First-principles data

ZnAl2SnN4 [Pm], Bi substituting for Sn, 1 in 4 | revM11 | computed energy of the lowest unoccupied state relative to the highest occupied state: 5.799 eV | total spin magnetic moment of the cell: 1 μB | largest atomic spin magnetic moment: 0.302 μB
SnSi11 [Pm], neutral Si vacancy (site 7 of 11), 24-atom cell | DFT (r2SCAN) | computed energy of the lowest unoccupied state relative to the highest occupied state: 0.000 eV
Rb₃CoH₆ [Fm3̄m, No. 225], neutral V_Rb (12-fold site), periodic cell with 40 atoms | hybrid DFT (HSE06) | computed energy of the lowest unoccupied state relative to the highest occupied state: 2.043 eV | total spin magnetic moment of the cell: 1 μB | largest atomic spin magnetic moment: 0.294 μB
In₆GaPAs₆ [Imm2, No. 44], Sn_In (site 4 of 6), 1 in every 12 substituted | OFR2 | computed energy of the lowest unoccupied state relative to the highest occupied state: 0.000 eV
Cd6HgTe7 [R3m], neutral Cd-on-Te antisite (site 2 of 7), 42-atom cell | DFT-PBEsol | computed energy of the lowest unoccupied state relative to the highest occupied state: 0.000 eV
CaRu₂O₆ [P3̄1m, No. 162] | vdW-DF2 | computed energy of the lowest unoccupied state relative to the highest occupied state: 0.000 eV
SnSiGe₂ [Pmc2₁, No. 26], In_Sn (site 2 of 2), 1 in every 8 substituted | hybrid DFT (HSE06) | computed energy of the lowest unoccupied state relative to the highest occupied state: 0.000 eV
MnBi₂Se₄ [I4₁/amd, No. 141], neutral Se_Bi, periodic cell with 28 atoms | RS-DDH | computed energy of the lowest unoccupied state relative to the highest occupied state: 0.148 eV | largest atomic spin magnetic moment: 4.351 μB
Hg₄Zn₃Se₂Te₅ [Cm, No. 8], In_Hg (site 3 of 4), 1 in every 12 substituted | hybrid DFT (HSE06) | computed energy of the lowest unoccupied state relative to the highest occupied state: 0.000 eV
cadmium monoxide (CdO) [I4/m, No. 87], neutral V_Cd, periodic cell with 24 atoms | LAK | computed energy of the lowest unoccupied state relative to the highest occupied state: 0.065 eV
orthorhombic perovskite YGaO₃, P_O (4-fold site), 1 in every 24 substituted | DFT-PBEsol | computed energy of the lowest unoccupied state relative to the highest occupied state: 0.741 eV
In₂PBi [I4̄2d, No. 122], As_Bi, 1 in every 8 substituted | vdW-DF-C09 (remark: doubtful: the k-points may have missed a band edge, or a crossing of bands) | computed energy of the lowest unoccupied state relative to the highest occupied state: 0.064 eV
Cu₂ZnGeTe₄ [I4̄2m, No. 121], Nb_Zn, 1 in every 5 substituted | DFT-PBEsol | computed energy of the lowest unoccupied state relative to the highest occupied state: 0.000 eV
Tl₂MnSiSe₄ [I4̄2m, No. 121], neutral V_Si, periodic cell with 32 atoms | hybrid DFT (HSE06) (remark: not the ground state) | computed energy of the lowest unoccupied state relative to the highest occupied state: 0.000 eV | total spin magnetic moment of the cell: 16 μB | largest atomic spin magnetic moment: 4.416 μB
wurtsalt ZnZrN₂, Si_N (6-fold site), 1 in every 18 substituted | GW (G₀W₀@HSE06) | computed energy of the lowest unoccupied state relative to the highest occupied state: 0.936 eV
Hg5ZnTe6 [P3m1], Cd substituting for Hg (site 3 of 5), 1 in 15 | DFT (r2SCAN) | computed energy of the lowest unoccupied state relative to the highest occupied state: 0.000 eV
CaGeO3 perovskite [Pnma], Bi substituting for Ge, 1 in 8 | DD-RSH-CAM | computed energy of the lowest unoccupied state relative to the highest occupied state: 1.701 eV | total spin magnetic moment of the cell: 1 μB | largest atomic spin magnetic moment: 0.188 μB
In₃GaAs₄ [Pm, No. 6], Sn_As (site 4 of 4), 1 in every 16 substituted | hybrid DFT (HSE06) | computed energy of the lowest unoccupied state relative to the highest occupied state: 0.000 eV
LaBiTe [P4/nmm] | MS2 | computed energy of the lowest unoccupied state relative to the highest occupied state: 0.000 eV
MgMoN₂ [P6₃/mmc, No. 194], Ti_Mo, 1 in every 8 substituted | DFT (r2SCAN) | computed energy of the lowest unoccupied state relative to the highest occupied state: 0.000 eV
Y2Ru3Ge5 [C2/c], Sn substituting for Ge (4-fold site), 1 in 20 | vdW-DF-cx | computed energy of the lowest unoccupied state relative to the highest occupied state: 0.000 eV
trisodium hexafluoroferrate (Na₃FeF₆) [P2₁/c, No. 14], neutral Hᵢ, periodic cell with 40 atoms | HISS | computed energy of the lowest unoccupied state relative to the highest occupied state: 1.920 eV | total spin magnetic moment of the cell: 19 μB | largest atomic spin magnetic moment: 4.321 μB
LiHFeAsO5 [P-1] | DFT-PBEsol (remark: not the ground state) | computed energy of the lowest unoccupied state relative to the highest occupied state: 0.113 eV
ZnMn2SnO6 [R3], Se substituting for O (3-fold site), 1 in 24 | DFT (r2SCAN) | computed energy of the lowest unoccupied state relative to the highest occupied state: 0.000 eV